Calculated properties

When tricarbonyl(trimethylenemethane)ruthenium adsorbed on a full inhibitor layer of butyltrihydroxysilane (bound by Si(nBu)(OH)3 + H* → SiC4H11O2* + H2O; 2.8 per nm²) on amorphous SiO$_{2}$ with 4.1×10¹⁴ OH/cm² (1.45 nm² cell) is calculated with HSE06-D3(BJ)//r2SCAN+rVV10 (remark: not checked against measurements; one patch of a glass that a learned potential made; the slab has a lower form), the molecular adsorption energy (negative if bound) is -0.67 eV.
When bis(cyclopentadienyl)dihydridomolybdenum adsorbed on a full inhibitor layer of aniline (bound by aniline → C6H6N* + ½ H2; 2.0 per nm²), less one molecule per cell, on bare W(110) (1.48 nm² cell) is calculated with optB88-vdW//r2SCAN+rVV10 (remark: not checked against measurements), the molecular adsorption energy (negative if bound) is -3.91 eV.